With r2SCAN, we obtain for MnFe6Si in Cmmm a formation enthalpy of -0.05 eV per atom. Calculations on Mn6Co5Ge in Imm2 with r2SCAN yield an elastic shear modulus of 101 GPa and a Young's modulus (Y) of 250 GPa.